Simulation summary

According to DFT-r2SCAN, TaV2Ga (P4/mmm) has a nearest-neighbour V–Ga distance of 2.70 Å and a nearest-neighbour Ta–V distance of 2.72 Å. According to DFT-r2SCAN, ZnCu4Ni3 (C2/m) has a principal component of the electric field gradient at the zinc site of -3.18 ×10²¹ V/m², a (V_xx − V_yy)/V_zz at the Zn site of 0.61, a size of the Zn NMR quadrupolar coupling C_Q of 9.38 MHz and a highest Zn NQR frequency of 2.65 MHz. At the DFT-r2SCAN level, CaCuO2 (P4/mmm) shows a max. atomic-sphere spin moment m_s of 0.47 Bohr magnetons. Experiment gives it an ordered moment of 0.51 μB (for Cu). At the DFT-r2SCAN level, NpBa2TlO6 (C2/m) shows a m_h* along b of 1.7 m_0, a hole effective mass at 5° from the normal to the ab plane of 1.8 m_0 and a m* of holes at 5° from the a-axis of 8.7 m_0. According to DFT-r2SCAN, Sn4Pt2Sr3 (C2/m) has a worst-axis ρ_0λ of 41.9 ×10⁻¹⁶ Ω m². At the DFT-r2SCAN level, Y4PtS2 (Cmcm) shows a calculated energy gap of 0.00 eV. According to DFT-r2SCAN, ZnCa2Sr (Cmcm) has a cell volume per atom of 37.4 Å³/atom. At the DFT-r2SCAN level, Zr4C2SeS (P-6m2) shows a formation energy from the elements of -1.47 eV atom⁻¹.